Calculated properties

Formula & Case & Method & Remark & Mean Born effective charge on Lu atoms [e] & Mean Born effective charge on Hf atoms [e] & Mean Born effective charge on Zr atoms [e] & Mean Born effective charge on O atoms [e] \\
\hline
tetragonal (P42/nmc) Hf0.5Zr0.5O2 with Lu on 6.25% of the cation sites and compensating vacancies on 1.56% of the O sites & clamped to the polar phase's (111) plane at -2% biaxial strain, in its own lowest orientation, one quasi-random Hf15Zr15Lu2O63 cell & r2SCAN+rVV10 & the tetragonal cell is distorted, and is tetragonal only on average & 3.92 & 5.22 & 5.36 & -2.64 \\